First-principles data

Formula & Space group & System & Method & Result \\
\hline
Y2Mo3O12 & R-3c & - & r2SCAN meta-GGA & magnetic moment 0.00 μ_B/atom \\
Cs$_{2}$MgS$_{3}$ & P$\bar{1}$ & - & Slack's formula on r2SCAN+rVV10's elastic constants & Slack-model lattice thermal conductivity κ$_{L}$ at 300 K 0.5 W m⁻¹ K⁻¹ \\
Ba$_{12}$BiV$_{7}$O$_{32}$ & Cm & - & HSE06 hybrid DFT & calculated VBM–CBM gap 4.15 eV \\
Cu$_{6}$GeSi$_{2}$S$_{9}$ & Cc & - & HSE06 hybrid DFT & calculated SOC-corrected band gap 1.74 eV \\
(411) Pd$_{4}$Pt$_{4}$Bi surface & I4/mmm & - & r2SCAN+rVV10 & surface energy γ 1.82 J m-2 \\
(110) ZnRuP$_{2}$O$_{7}$ surface & P2$_{1}$/c & - & RPBE & H adsorption energy (RPBE) -1.93 eV \\
Li$_{3}$Y$_{4}$AgSe$_{8}$ & R$\bar{3}$m & - & r2SCAN meta-GGA & crystallographic density D$_{x}$ 4.92 g/cm3; energy above the convex hull of competing phases 12 meV/atom; cohesive energy per atom 4.59 eV atom⁻¹ \\
Na$_{2}$Sr$_{3}$O$_{4}$ & R$\bar{3}$m & - & G0W0 from r2SCAN & bandgap calculated with G0W0 5.57 eV \\
Sc4Se3SCl4 & Cmm2 & (100) surface & r2SCAN+D4 & surface energy γ 0.74 J m-2 \\
PbThO$_{4}$ & P2$_{1}$ & - & HSE06+D3 & average volume per atom 13.9 Å3/atom \\
(112) NbMoN$_{3}$ surface & Cmcm & - & DFT (PBEsol) & surface energy γ 1.24 J m-2 \\
BaSr$_{3}$Ti$_{4}$O$_{12}$ & I4mm & - & HSE06 hybrid DFT & average volume per atom 12.1 Å3/atom \\